Simulation summary

We ran r²SCAN on Rh3Ru5 [P2/m] (at 4 GPa) and found that its maximum first-shell Ru–neighbour separation r_max is 2.684 Å and its relative volume variation is -1.221 %.

We ran r²SCAN on CoNi12Ga3 [P4/mmm] and found that its D(E) averaged from about 0.4 eV below to about 0.4 eV above EF is 0.703 states/eV per atom, its DOS spin polarization near EF is -56.05 % and its largest local spin magnetic moment μ_spin is 2.058 μB.

We ran GGA-PBEsol on orthorhombic ordered Rb0.8Cs0.2I [No. 71] and found that its formation energy from the elements is -1.65 eV/atom.

When tetragonal Hf4FeZn [No. 123] is calculated with GGA-PBEsol, the atomic volume is 18.0 Å³/atom.